DFT results

The reaction O-H* + SiMe2(tBu)(NMe2) → O-SiMe2(tBu)* + HNMe2 (SiMe2(tBu)(NMe2) = (tert-butyl)(dimethylamino)dimethylsilane) on methylated a-SiO2 representing SiOCH, with surface densities of 2.8 nm⁻² for Si-CH3 and 1.4 nm⁻² for OH (A = 1.45 nm², P = 10 Pa) was studied in transition-state theory on optB88-vdW//r²SCAN+rVV10 (remark: r2SCAN+rVV10 missed its lab check on sticking probabilities; one patch of a glass that a learned potential made; the slab may have a lower form), where its base-10 logarithm of the per-site net rate in s⁻¹ at 150 °C, assuming no competing reactions equals 0.8, its base-10 logarithm of the per-site net rate in s⁻¹ at 250 °C, assuming no competing reactions equals -0.1, its base-10 logarithm of the per-site net rate in s⁻¹ at 350 °C, assuming no competing reactions equals -0.6 and its base-10 logarithm of the per-site net rate in s⁻¹ at 450 °C, assuming no competing reactions equals -1.0.
Within PBEsol on rescaled r²SCAN geometries, a free-standing 0.43 nm diameter [111] nanowire of Rh (Fm-3m) (7 atoms/cell) (remark: functionals differ widely on its moments; a lower magnetic state may have been missed) is found to have a maximum atomic magnetic moment of 0.46 μ_B, a minimum local magnetic moment (negative if antiparallel to the largest) of -0.02 μ_B and a signed sum of atomic magnetic moments in the 7-atom cell of 2.74 μ_B.